Simulation summary

With DFT (r2SCAN), we obtain for the Al_Sc (q = 0) defect in ScAl2P3 (No. 187) (24-atom cell) a density of states within about 0.4 eV of the Fermi level of 0.190 states/eV per atom.
With vdW-DF2, we obtain for the C_i (q = 0) defect in La2Rh3PtP4 (No. 21) (30-atom cell) a density of states within about 0.4 eV of the Fermi level of 0.409 states/eV per atom.
Calculations on the C_i (q = 0) defect in NiCu11Sn4 (No. 25) (32-atom cell) with DFT (PBEsol) yield a density of states within about 0.4 eV of the Fermi level of 0.273 states/eV per atom.
Calculations on the Nb_In defect (site 2 of 2) in Ti2In5 (No. 127) (5% Nb) with MS-PBEl yield a density of states within about 0.4 eV of the Fermi level of 0.689 states/eV per atom.